Mg5S3SeTe (space group Imm2, orthorhombic)
functional: HSE06
calculated bandgap energy: 2.53 eV

Au2AsPO8 (space group C2, monoclinic), +1.2% uniaxial strain along [010]
functional: PBEsol
ΔE vs. the undeformed cell: 0.044 meV per atom
stress along the uniaxial loading direction (positive for tension): 0.084 GPa

CaAu2Si2 (space group I4/mmm, tetragonal)
functional: r2SCAN
lowest zone-center optical phonon frequency (negative if imaginary): 45.60 cm⁻¹

MgAl2Te4 (space group I-4, tetragonal)
functional: PET-OMat-S (machine-learned potential)
V/N: 33.5 Å^3/atom

Ag2HgSiTe4 (space group I-42m, tetragonal)
functional: HSE06
calculated direct band gap: 0.677 eV

Ba2Ca4Sr3Mg3 (space group C2/m, monoclinic)
functional: r2SCAN
V/N: 43.7 Å^3/atom

ZrTi3N2 (space group Imma, orthorhombic)
functional: LDA
average DOS within approximately ±0.4 eV of the Fermi level: 0.558 states/eV per atom

CdInAsS (space group R3m, rhombohedral)
functional: vdW-DF2
V/N: 30.3 Å^3/atom

Mg2HgZn3Se6 (space group P3m1, trigonal)
functional: r2SCAN
lowest zone-center optical phonon frequency (negative if imaginary): 20.49 cm⁻¹

Cu6Ge2S (space group P-62m, hexagonal)
functional: PBEsol
lowest zone-center optical phonon frequency (negative if imaginary): 64.09 cm⁻¹

Nb3WB4 (space group Cm, monoclinic)
functional: PBEsol
remark: without LO-TO splitting
highest Γ-point phonon frequency: 650 cm⁻¹

WPt5 (space group R32, rhombohedral)
functional: vdW-DF-cx
average DOS within approximately ±0.2 eV of the Fermi level: 0.882 states/eV per atom

TlGa3O4Cl4 (space group Fmm2, orthorhombic)
functional: rVV10
calculated bandgap energy: 1.84 eV

Zn2Hg2SeTe3 (space group Pmm2, orthorhombic)
functional: Stillinger-Weber (force field)
V/N: 29.4 Å^3/atom

FrCdICl2 (space group P4/mmm)
functional: HSE06
harmonic mean of the directional hole effective masses: 0.725 m₀

TiAu5 (space group P-62m, hexagonal), on the lattice of ScAu5
functional: r2SCAN
mean nearest-neighbour distance: 2.855 Å
avg. NN distance at the Ti site (12 neighbors): 2.919 Å